At the HISS level, the (010) face of Pd<sub>2</sub>Y<sub>7</sub>S<sub>2</sub> (space group Imm2, no. 44) (14.9 Å thick) shows a theoretical band gap E<sub>g</sub> of 0.0 eV.

According to r2SCAN meta-GGA, the (100) surface of Ag2SiSe3 (space group Cmc21) (12.0 Å film) has a surface formation energy of 0.1 J m-2.

At the HSE12s level, a neutral Hf vacancy (site 2 of 2) in NbHf<sub>2</sub>TiC<sub>4</sub> (space group P2/m, no. 10) (32-atom supercell) shows an electronic density of states near the Fermi level (within about 0.4 eV) of 0.185 states/eV per atom.

According to GAM, an Al dopant on an As site (site 1 of 2) in La<sub>5</sub>As<sub>4</sub>S (space group Fmmm, no. 69) (1 out of 12) has an electronic density of states near the Fermi level (within about 0.4 eV) of 0.798 states/eV per atom.